{"compound": "Si (silicon)", "system": "substitutional Pt dopant adjacent to a substitutional C dopant, charge -1, spin 1/2, about Cs symmetry, nucleus: Si with 4 Si at 2.35 to 2.37 Å, 6.02 Å from the atom with the most spin, mean of 2 alike", "method": "PBEsol on HSE06 geometries", "remark": "the isotropic part lacks core polarization", "Si-29 contact hyperfine constant [MHz]": -30.3, "anisotropic ²⁹Si hyperfine constant b (A∥ = a + 2b) [MHz]": -2.83}
{"compound": "alpha-quartz silica", "system": "O vacancy defect adjacent to Sn substituting for Si, charge +1, spin 1/2, about C1 symmetry, nucleus: Si with 4 O at 1.60 to 1.62 Å, 3.29 Å from the atom with the most spin", "method": "DD-PBE0 on HSE06 geometries", "remark": "this charge is never the stable one; the isotropic part lacks core polarization", "Si-29 contact hyperfine constant [MHz]": -16.0, "anisotropic ²⁹Si hyperfine constant b (A∥ = a + 2b) [MHz]": -1.78}
{"compound": "β-Si3N4", "space_group": "P63/m", "system": "As on N's site, charge -1, spin 1/2, on the N site with 3 Si at a mean 1.74 Å, about C1 symmetry, nucleus: Si with 4 N at 1.71 to 1.74 Å, 3.2 Å from the atom with the most spin", "method": "HSE06", "remark": "this charge is never the stable one; the isotropic part lacks core polarization", "Si-29 contact hyperfine constant [MHz]": -118, "anisotropic ²⁹Si hyperfine constant b (A∥ = a + 2b) [MHz]": -6.94}
{"compound": "4H-silicon carbide", "system": "O in an interstitial position adjacent to a native C interstitial, 4H polytype, charge +1, spin 1/2, about Cs symmetry, nucleus: Si with 4 C at 1.86 to 1.88 Å, 2.76 Å from the atom with the most spin, mean of 2 alike", "method": "PBEsol on HSE06 geometries", "remark": "the isotropic part lacks core polarization", "Si-29 contact hyperfine constant [MHz]": -93.3, "anisotropic ²⁹Si hyperfine constant b (A∥ = a + 2b) [MHz]": -6.14}